Calculated properties

- triclinic Y11Al23Ge2N36 in P1: r²SCANh E_form -1.55 eV per atom
- Sr10GaGe5 in I422: r2SCAN calculated density 4.07 g/cc, atomisation energy per atom 3.12 eV per atom, density of states at the Fermi energy 0.574 per eV per atom
- trigonal Ir3Pt2Pb2Sn4 in P-3m1: r2SCAN calculated density 13.01 g/cc, signed distance to the hull of all other phases (positive above) 55 meV per atom, atomisation energy per atom 4.92 eV per atom, density of states at the Fermi energy 0.47 per eV per atom
- cubic Sr2C3 in I-43d: r2SCAN volume per atom 18.2 Å³/atom